Computed values

* BaMgAu2Sn (I-4m2, tetragonal), tin-119 Mössbauer spectra: r2SCAN tin isomer shift referenced to SnO2 or CaSnO3 1.87 mm/s, QS(Sn) 0.15 mm/s, V_zz at the Sn nucleus -1.80 ×10²¹ V/m², EFG asymmetry parameter η at the Sn site 0.00
* La3SnGe (Fmmm), 119Sn Mössbauer spectrum: r2SCAN tin isomer shift referenced to SnO2 or CaSnO3 1.85 mm/s, QS(Sn) -0.93 mm/s, V_zz at the Sn nucleus 10.6 ×10²¹ V/m², EFG asymmetry parameter η at the Sn site 0.62
* LaMgSn (P63/mmc), 119Sn Mössbauer spectrum: r2SCAN tin isomer shift referenced to SnO2 or CaSnO3 1.78 mm/s, QS(Sn) -0.06 mm/s, V_zz at the Sn nucleus 0.73 ×10²¹ V/m², EFG asymmetry parameter η at the Sn site 0.00
* Sc3ZrSn (P21/m), 119Sn Mössbauer spectrum: r2SCAN tin isomer shift referenced to SnO2 or CaSnO3 1.59 mm/s, QS(Sn) 0.23 mm/s, V_zz at the Sn nucleus -2.74 ×10²¹ V/m², EFG asymmetry parameter η at the Sn site 0.19
* Pd2AuSn2 (P-3m1, trigonal), tin-119 Mössbauer spectra: r2SCAN tin isomer shift referenced to SnO2 or CaSnO3 1.99 mm/s, QS(Sn) 0.79 mm/s, V_zz at the Sn nucleus -9.59 ×10²¹ V/m², EFG asymmetry parameter η at the Sn site 0.00
* Y3SnTe2 (Immm, orthorhombic), tin-119 Mössbauer spectra: r²SCAN+rVV10 tin isomer shift referenced to SnO2 or CaSnO3 1.83 mm/s, QS(Sn) -0.33 mm/s, V_zz at the Sn nucleus 3.74 ×10²¹ V/m², EFG asymmetry parameter η at the Sn site 0.59
* Ca2Mg3Pt2Sn (Cm), 119Sn Mössbauer spectrum: r2SCAN tin isomer shift referenced to SnO2 or CaSnO3 1.81 mm/s, QS(Sn) 0.23 mm/s, V_zz at the Sn nucleus -2.72 ×10²¹ V/m², EFG asymmetry parameter η at the Sn site 0.48
* ordered ScSn0.5Ge0.5 (P2_1/m, monoclinic), tin-119 Mössbauer spectra: r2SCAN tin isomer shift referenced to SnO2 or CaSnO3 1.89 mm/s, QS(Sn) 1.30 mm/s, V_zz at the Sn nucleus -15.5 ×10²¹ V/m², EFG asymmetry parameter η at the Sn site 0.29
* TiIr4Zn2Sn (P4/mmm, tetragonal), tin-119 Mössbauer spectra: r2SCAN tin isomer shift referenced to SnO2 or CaSnO3 1.05 mm/s, QS(Sn) 0.23 mm/s, V_zz at the Sn nucleus -2.76 ×10²¹ V/m², EFG asymmetry parameter η at the Sn site 0.00
* Zr2Co3Sn (P6_3/mmc, hexagonal), tin-119 Mössbauer spectra: r2SCAN tin isomer shift referenced to SnO2 or CaSnO3 1.41 mm/s, QS(Sn) -0.06 mm/s, V_zz at the Sn nucleus 0.73 ×10²¹ V/m², EFG asymmetry parameter η at the Sn site 0.00
* CuMg3Sn2S8 (Imm2, orthorhombic), tin-119 Mössbauer spectra: r2SCAN tin isomer shift referenced to SnO2 or CaSnO3 1.15 mm/s, QS(Sn) 0.64 mm/s, V_zz at the Sn nucleus -7.72 ×10²¹ V/m², EFG asymmetry parameter η at the Sn site 0.19
* PdSnGe (F-43m, cubic), tin-119 Mössbauer spectra: r2SCAN tin isomer shift referenced to SnO2 or CaSnO3 2.13 mm/s, QS(Sn) 0.00 mm/s
* LaIn2SnTe4 (P2/m, monoclinic), tin-119 Mössbauer spectra: r²SCAN+rVV10 tin isomer shift referenced to SnO2 or CaSnO3 3.50 mm/s, QS(Sn) -0.30 mm/s, V_zz at the Sn nucleus 3.53 ×10²¹ V/m², EFG asymmetry parameter η at the Sn site 0.47
* ordered CdSn0.5Ge0.5As2 (I-4, tetragonal), tin-119 Mössbauer spectra: r²SCAN+rVV10 tin isomer shift referenced to SnO2 or CaSnO3 1.81 mm/s, QS(Sn) 0.02 mm/s, V_zz at the Sn nucleus -0.23 ×10²¹ V/m², EFG asymmetry parameter η at the Sn site 0.00
* Pd6SnTe (P4/mmm), 119Sn Mössbauer spectrum: r2SCAN tin isomer shift referenced to SnO2 or CaSnO3 1.64 mm/s, QS(Sn) 0.20 mm/s, V_zz at the Sn nucleus -2.43 ×10²¹ V/m², EFG asymmetry parameter η at the Sn site 0.00
* TiCoPdSn (F-43m, cubic), tin-119 Mössbauer spectra: r2SCAN tin isomer shift referenced to SnO2 or CaSnO3 1.24 mm/s, QS(Sn) 0.08 mm/s, V_zz at the Sn nucleus -0.99 ×10²¹ V/m², EFG asymmetry parameter η at the Sn site 0.00
* Ag8In2Sn (C2/m, monoclinic), tin-119 Mössbauer spectra: r2SCAN tin isomer shift referenced to SnO2 or CaSnO3 2.08 mm/s
* SrAg2Sn2 (I4/mmm), 119Sn Mössbauer spectrum: r2SCAN tin isomer shift referenced to SnO2 or CaSnO3 2.26 mm/s, QS(Sn) 1.06 mm/s, V_zz at the Sn nucleus -12.8 ×10²¹ V/m², EFG asymmetry parameter η at the Sn site 0.00
* Hf2SnN MAX phase (P63/mmc), 119Sn Mössbauer spectrum: r2SCAN tin isomer shift referenced to SnO2 or CaSnO3 1.93 mm/s, QS(Sn) 1.94 mm/s, V_zz at the Sn nucleus -23.5 ×10²¹ V/m², EFG asymmetry parameter η at the Sn site 0.00
* La12Al5Sn (Immm, orthorhombic), tin-119 Mössbauer spectra: r2SCAN tin isomer shift referenced to SnO2 or CaSnO3 1.83 mm/s, QS(Sn) 0.68 mm/s, V_zz at the Sn nucleus -7.28 ×10²¹ V/m², EFG asymmetry parameter η at the Sn site 0.90
* CaPt3Sn2 (P6/mmm, hexagonal), tin-119 Mössbauer spectra: r2SCAN tin isomer shift referenced to SnO2 or CaSnO3 1.48 mm/s, QS(Sn) 1.25 mm/s, V_zz at the Sn nucleus -15.0 ×10²¹ V/m², EFG asymmetry parameter η at the Sn site 0.00
* Sc6SnAs2Te3 (C2/m, monoclinic), tin-119 Mössbauer spectra: r2SCAN tin isomer shift referenced to SnO2 or CaSnO3 1.92 mm/s, QS(Sn) 0.19 mm/s, V_zz at the Sn nucleus -2.25 ×10²¹ V/m², EFG asymmetry parameter η at the Sn site 0.24
* La2Rh5Zn2Sn (P4/mbm, tetragonal), tin-119 Mössbauer spectra: r2SCAN tin isomer shift referenced to SnO2 or CaSnO3 1.50 mm/s, QS(Sn) -0.37 mm/s, V_zz at the Sn nucleus 4.42 ×10²¹ V/m², EFG asymmetry parameter η at the Sn site 0.00
* La2Pd3Zn4Sn (P-4m2, tetragonal), tin-119 Mössbauer spectra: r2SCAN tin isomer shift referenced to SnO2 or CaSnO3 1.74 mm/s, QS(Sn) 0.93 mm/s, V_zz at the Sn nucleus -11.3 ×10²¹ V/m², EFG asymmetry parameter η at the Sn site 0.00
* MgIn4SnSe8 (R3m, rhombohedral), tin-119 Mössbauer spectra: r²SCAN+rVV10 tin isomer shift referenced to SnO2 or CaSnO3 3.62 mm/s, QS(Sn) 0.14 mm/s, V_zz at the Sn nucleus -1.69 ×10²¹ V/m², EFG asymmetry parameter η at the Sn site 0.00
* CaSnSiS4 (P2_1/m, monoclinic), tin-119 Mössbauer spectra: r²SCAN+rVV10 tin isomer shift referenced to SnO2 or CaSnO3 3.92 mm/s, QS(Sn) 0.90 mm/s, V_zz at the Sn nucleus -9.95 ×10²¹ V/m², EFG asymmetry parameter η at the Sn site 0.75
* Hg3SnTe2Cl6 (C2/m, monoclinic), tin-119 Mössbauer spectra: r²SCAN+rVV10 tin isomer shift referenced to SnO2 or CaSnO3 0.71 mm/s, QS(Sn) 0.11 mm/s, V_zz at the Sn nucleus -1.33 ×10²¹ V/m², EFG asymmetry parameter η at the Sn site 0.29
* Zr2AgSn (P4/mmm, tetragonal), tin-119 Mössbauer spectra: r2SCAN tin isomer shift referenced to SnO2 or CaSnO3 1.69 mm/s, QS(Sn) 0.87 mm/s, V_zz at the Sn nucleus -10.6 ×10²¹ V/m², EFG asymmetry parameter η at the Sn site 0.00
* CaMg2Pd4Sn (R-3m, rhombohedral), tin-119 Mössbauer spectra: r2SCAN tin isomer shift referenced to SnO2 or CaSnO3 1.38 mm/s, QS(Sn) 0.40 mm/s, V_zz at the Sn nucleus -4.88 ×10²¹ V/m², EFG asymmetry parameter η at the Sn site 0.00
* YVSn (P4/nmm, tetragonal), tin-119 Mössbauer spectra: r2SCAN tin isomer shift referenced to SnO2 or CaSnO3 1.70 mm/s, QS(Sn) -0.22 mm/s, V_zz at the Sn nucleus 2.60 ×10²¹ V/m², EFG asymmetry parameter η at the Sn site 0.00
* Y3RuPt2In2Sn (Amm2, orthorhombic), tin-119 Mössbauer spectra: r2SCAN tin isomer shift referenced to SnO2 or CaSnO3 1.69 mm/s, QS(Sn) 0.18 mm/s, V_zz at the Sn nucleus -2.04 ×10²¹ V/m², EFG asymmetry parameter η at the Sn site 0.69
* LaPd2Sn2 (C2/m, monoclinic), tin-119 Mössbauer spectra: r2SCAN tin isomer shift referenced to SnO2 or CaSnO3 1.76 mm/s, QS(Sn) -1.05 mm/s, V_zz at the Sn nucleus 12.6 ×10²¹ V/m², EFG asymmetry parameter η at the Sn site 0.14